Computed values

- low-density amorphous InGaZnO4 (5.53 g/cm³), Ga atom (bonded to 4 O; 3.67 Å from the defect) at interstitial H (charge -1; as H on metal; nearest metals Zn at 1.6 Å, Zn at 1.7 Å, In at 3.2 Å, In at 3.4 Å and Zn at 3.4 Å): r²SCAN (remark: not checked against measurements; a learned potential made the glass; usually not the lowest form at this charge; without the cell's charged background, about 0.2 eV higher per unit of positive charge; with the core hole its sign may differ) initial-state Ga 1s binding-energy shift (relative to its element's mean in the defect-free film) -0.15 eV, initial-state Ga 1s binding-energy shift (relative to the same atom without the defect) 0.07 eV